Calculated properties

B-doped tetragonal (P42/nmc) HfO2 with B on 12.5% of cation sites and compensating vacancies on 3.12% of O sites, stress-free, Hf28B4O62 SQS supercell, one configuration by r²SCAN+rVV10 (remark: not checked against measurements; the tetragonal cell is distorted, and is tetragonal only on average) -> shortest pseudocubic lattice parameter 4.945 Å, middle pseudocubic lattice parameter 4.982 Å, long-axis lattice parameter of the pseudocubic cell 5.235 Å
polar orthorhombic (Pca21) HfO2, clamped to the polar phase's (101) plane at +1% biaxial strain, in its own lowest orientation by PBEsol (remark: not checked against measurements) -> shortest pseudocubic lattice parameter 5.031 Å, middle pseudocubic lattice parameter 5.068 Å, long-axis lattice parameter of the pseudocubic cell 5.249 Å
Pbca ZrO2 doped with Ta on 12.5% of cation sites, charge-compensated by vacancies on 3.12% of cation sites, stress-free, Zr27Ta4O64 SQS supercell, one configuration by r²SCAN+rVV10 (remark: not checked against measurements) -> shortest pseudocubic lattice parameter 5.003 Å, middle pseudocubic lattice parameter 5.070 Å, long-axis lattice parameter of the pseudocubic cell 5.239 Å
Mg-doped tetragonal (P42/nmc) HfO2 with Mg on 3.12% of cation sites and compensating vacancies on 1.56% of O sites, 0% biaxial strain relative to the polar phase's (111) plane, lowest-energy orientation for this phase, one Hf31MgO63 SQS cell by PBEsol (remark: not checked against measurements; the tetragonal cell is distorted, and is tetragonal only on average) -> shortest pseudocubic lattice parameter 5.045 Å, middle pseudocubic lattice parameter 5.089 Å, long-axis lattice parameter of the pseudocubic cell 5.148 Å
barium-doped ZrO2 in the polar Pca2_1 phase, Ba on 3.12% of cation sites with compensating V_O on 1.56% of O sites, +2% biaxial strain relative to the polar phase's (111) plane, lowest-energy orientation for this phase, one Zr31BaO63 SQS cell by PBEsol (remark: not checked against measurements) -> shortest pseudocubic lattice parameter 5.094 Å, middle pseudocubic lattice parameter 5.127 Å, long-axis lattice parameter of the pseudocubic cell 5.321 Å
antipolar orthorhombic (Pbca) HfO2 co-doped with 12.5 cat.% La and 6.25 cat.% Mo, stress-free, Hf26La4Mo2O64 SQS supercell, one configuration by r²SCAN+rVV10 (remark: not checked against measurements) -> shortest pseudocubic lattice parameter 5.079 Å, middle pseudocubic lattice parameter 5.123 Å, long-axis lattice parameter of the pseudocubic cell 5.287 Å
Al-doped m-ZrO2 (P21/c), 6.25 cat% Al, with 1.56% compensating O vacancies, +2% biaxial strain relative to the polar phase's (111) plane, lowest-energy orientation for this phase, one Zr30Al2O63 SQS cell by r²SCAN+rVV10 (remark: not checked against measurements) -> shortest pseudocubic lattice parameter 4.970 Å, middle pseudocubic lattice parameter 5.126 Å, long-axis lattice parameter of the pseudocubic cell 5.299 Å
orthorhombic Pca2₁ Hf0.5Zr0.5O2, 0% biaxial strain relative to the polar phase's (001) plane, lowest-energy orientation for this phase, one Hf16Zr16O64 SQS cell by r²SCAN+rVV10 (remark: not checked against measurements) -> shortest pseudocubic lattice parameter 5.040 Å, middle pseudocubic lattice parameter 5.063 Å, long-axis lattice parameter of the pseudocubic cell 5.250 Å